First-principles data

formula & space group & case & functional & result \\
\hline
BP3N6 & P21/c & at 600 K & r2SCAN meta-GGA & lattice thermal conductivity 30 W/(m·K); lattice thermal conductivity κ_pure of isotopically pure material 30 W/(m·K); κL at 100 nm grain size 15 W/(m·K); lattice thermal diffusivity 8.7 mm²/s; volumetric heat capacity at constant volume 3.41 MJ/(m³ K); heat-capacity-weighted anharmonic linewidth-to-frequency ratio in percent 0.75 \\
InAlTeO6 & P-31c, No. 163 & at a temperature of 300 K & r2SCAN meta-GGA & Λ_median of heat-carrying phonons 69 nm; median group speed of heat-conducting phonon modes 3.6 km s⁻¹; median τ of heat-carrying phonons 18 ps \\
BaY6Si3B6O24F2 & P3m1, No. 156 & - & r2SCAN meta-GGA & high-frequency dielectric constant 3.19; phonon contribution to the static permittivity 7.12; refractive index n 1.79; linear birefringence 0.036; below-gap reflectance 0.080; clamped-ion polarisability 46.3 Å³ per formula unit \\
MnCrF5 & C2/c, No. 15 & at a temperature of 300 K & r2SCAN+U & wavenumber below which modes carry 50% of the heat in a polycrystal with 100 nm grains 109 cm-1; wavenumber below which modes carry 90% of the heat in a polycrystal with 100 nm grains 422 cm-1 \\